Sb2Te3 (diantimony tritelluride) (R-3m), tetradymite structure, stretched along [2-1-10] under uniaxial stress
functional: r2SCAN+rVV10
remark: past the first instability in r2SCAN+rVV10
gap between the layers (at 7.5% tensile strain): 2.813 Å
gap between the layers (at 10% tensile strain): 2.749 Å
gap between the layers (at 12.5% tensile strain): 2.652 Å
gap between the layers (at 13.8% tensile strain): 2.586 Å
gap between the layers (at 15% tensile strain): 2.532 Å
gap between the layers (at 17.5% tensile strain): 2.453 Å